GaSiPS (space group P3m1), temperature: 300 K by r²SCAN+rVV10 => median speed (heat carriers along the worst direction) 1.4 km/s, median lifetime (heat carriers along the worst direction) 86 ps
Cs2H2P2O7 (space group C2/c) by r2SCAN => nearest neighbours (H–O) 1.02 Å, nearest neighbours (P–O) 1.49 Å, nearest neighbours (Cs–O) 3.07 Å
HfSiSe (space group P4/nmm) by PBEsol + SOC => resistivity at 300 K (a) 19 μΩ cm, resistivity at 300 K (c) 49 μΩ cm
SnAg2Te2Se (space group Cmc2_1), hole transport by r²SCAN + SOC (remark: The undoped crystal's own electrons and holes change the coefficient by 10 μV/K or more up to 10¹⁹ per cm³ at 300 K, up to 10²⁰ at 600 K and up to 10²⁰ at 900 K, and the second set's often at heavier doping and lower temperature too. Those values, of which some even have their sign reversed, hang on the gap, and on giving electrons and holes the same relaxation time. r2SCAN usually makes a gap too narrow. HSE06 gives these bands a gap of 0.37 eV) => Seebeck coefficient at 900 K (doping 1e+18 per cm³) -76 μV/K, Seebeck coefficient at 900 K (doping 1e+19 per cm³) -46 μV/K, Seebeck coefficient at 900 K (doping 1e+20 per cm³) 179 μV/K, Seebeck coefficient at 900 K (doping 1e+21 per cm³) 111 μV/K
Cr2AgYO8 (space group I-4), negative charge carriers (e⁻) by r²SCAN + SOC (remark: The undoped crystal's own electrons and holes change the coefficient by 10 μV/K or more up to 10¹⁸ per cm³ at 900 K, and the second set's often at heavier doping and lower temperature too. Those values hang on the gap, and on giving electrons and holes the same relaxation time. r2SCAN usually makes a gap too narrow. HSE06 gives these bands a gap of 2.37 eV) => Seebeck coefficient at 600 K (doping 1e+18 per cm³) -674 μV/K, Seebeck coefficient at 600 K (doping 1e+19 per cm³) -476 μV/K, Seebeck coefficient at 600 K (doping 1e+20 per cm³) -280 μV/K, Seebeck coefficient at 600 K (doping 1e+21 per cm³) -101 μV/K
CrCaBaF7 (space group P2/c) by r²SCAN+U => rms displacement along one axis at 298 K (Ba) 0.099 Å, rms displacement along one axis at 298 K (Ca) 0.087 Å, rms displacement along one axis at 298 K (Cr) 0.080 Å, rms displacement along one axis at 298 K (F) 0.117 Å
Ga5Y3SiO14 (space group P3) by r2SCAN => elastic constant (C15) 16.3 GPa
MgCdS2 (space group R3m), holes by HSE06 + SOC => Seebeck coefficient at 300 K (doping 1e+18 per cm³) 578 μV/K, Seebeck coefficient at 300 K (doping 1e+19 per cm³) 383 μV/K, Seebeck coefficient at 300 K (doping 1e+20 per cm³) 204 μV/K, Seebeck coefficient at 300 K (doping 1e+21 per cm³) 62 μV/K
SnAu2BaS4 (space group C222_1) by r²SCAN + SOC (remark: The undoped crystal's own electrons and holes change the coefficient by 10 μV/K or more up to 10¹⁸ per cm³ at 900 K, and the second set's often at heavier doping and lower temperature too. Those values hang on the gap, and on giving electrons and holes the same relaxation time. r2SCAN usually makes a gap too narrow. HSE06 gives these bands a gap of 1.40 eV) => undoped conductivity over relaxation time (a, 600 K) 0.00029 ×10¹⁸ per Ω m s, undoped conductivity over relaxation time (a, 900 K) 0.011 ×10¹⁸ per Ω m s, undoped conductivity over relaxation time (b, 600 K) 0.00026 ×10¹⁸ per Ω m s, undoped conductivity over relaxation time (b, 900 K) 0.0094 ×10¹⁸ per Ω m s, undoped conductivity over relaxation time (c, 600 K) 0.00039 ×10¹⁸ per Ω m s, undoped conductivity over relaxation time (c, 900 K) 0.014 ×10¹⁸ per Ω m s
YPtIn (space group P-62m) by r2SCAN => resistivity rise at 300 K 0.35 % per K, resistivity at 77 K 8.4 μΩ cm, resistivity of 8nm wire along best of three axes at 300 K 30 μΩ cm, current weighted mean free path at 300 K 4.6 nm, Drude lifetime at 300 K 7.1 fs, electronic thermal conductivity by Wiedemann Franz at 300 K 17 W/(m K)
Ca2ZnAsP (space group Cmc21) by r2SCAN (remark: signs depend on the cell's orientation) => Pockels coefficient (r23) 1.26 pm/V, Pockels coefficient (r33) 1.10 pm/V, Pockels coefficient (r13) 0.47 pm/V, Pockels coefficient (r51) -0.22 pm/V, Pockels coefficient (r42) 0.12 pm/V
Ta2RuO7F (space group Cmmm) by r2SCAN => mean phonon frequency (Ru) 255 cm-1, mean phonon frequency (Ta) 185 cm-1, mean phonon frequency (O) 459 cm-1, mean phonon frequency (F) 323 cm-1
TaCu3Te3Se (space group R3m) by HSE06 + SOC => undoped conductivity over relaxation time (a, 900 K) 0.00041 ×10¹⁸ per Ω m s, undoped conductivity over relaxation time (c, 900 K) 0.00034 ×10¹⁸ per Ω m s
La2Si2O7 (space group P1) by HSE06 => electronic permittivity 3.26, refractive index 1.81, birefringence 0.030, reflectance below the gap 0.082, electronic polarisability 15.1 Å³ per formula unit [experiment: La2Si2O7 (phase not stated): refractive index 1.752 (at 589 nm, least principal value)]
Ca3CrN4 (space group Pnma), holes by HSE06 + SOC => Seebeck coefficient at 900 K (doping 1e+18 per cm³) 721 μV/K, Seebeck coefficient at 900 K (doping 1e+19 per cm³) 523 μV/K, Seebeck coefficient at 900 K (doping 1e+20 per cm³) 326 μV/K, Seebeck coefficient at 900 K (doping 1e+21 per cm³) 143 μV/K
AlZnPSe (space group R3m) by r2SCAN => compliances at 0 K (S11 + S12) 6.02 1/TPa, compliances at 0 K (S13) -1.61 1/TPa, compliances at 0 K (S33) 7.54 1/TPa